formula	symmetry	system	method	result
GaIrLi2	F-43m	-	PBE	electronic density of states near the Fermi level (within about 0.2 eV) 0.290 states/eV per atom; mean Fermi velocity ⟨v_F⟩ 8.270 10⁵ m/s
Ag2AlCu2	R3m	biaxially strained by -1.6% in the (0001) plane	PBEsol	electronic density of states near the Fermi level (within about 0.2 eV) 0.287 states/eV per atom; elastic strain energy 5.609 meV per atom; mean in-plane stress σ_∥ (positive = tensile) -3.978 GPa
Al6Cu2Ru	P-3m1	-	rVV10	electronic density of states near the Fermi level (within about 0.2 eV) 0.385 states/eV per atom
barium monosilicide	Cmcm	at 1 GPa	r2SCAN	electronic density of states near the Fermi level (within about 0.2 eV) 0.241 states/eV per atom
CuNi2O6Te	R3	-	PBE	electronic density of states near the Fermi level (within about 0.2 eV) 0.435 states/eV per atom; DOS spin polarization near E_F -93.36 %; largest single-site spin moment (m_max) 1.447 μB
AlLa2O6Ru	I4/m	-	AM05	electronic density of states near the Fermi level (within about 0.2 eV) 0.457 states/eV per atom; DOS spin polarization near E_F -82.31 %; largest single-site spin moment (m_max) 0.696 μB
ReSSe	P63mc	-	r2SCAN	electronic density of states near the Fermi level (within about 0.2 eV) 0.702 states/eV per atom
Fe2BiAsO6	R3	spins ferromagnetic	SCAN	electronic density of states near the Fermi level (within about 0.2 eV) 0.347 states/eV per atom; DOS spin polarization near E_F -100 %; largest single-site spin moment (m_max) 3.918 μB